polar orthorhombic (Pca21) ZrO2 with Ge on 6.25% of the cation sites, clamped to the polar phase's (111) plane at +1% biaxial strain, in its own lowest orientation, one quasi-random Zr30Ge2O64 cell
functional: r²SCAN+rVV10
average QTAIM atomic charge of Ge: 2.52 e
average QTAIM atomic charge of Zr: 2.69 e
average QTAIM atomic charge of O: -1.34 e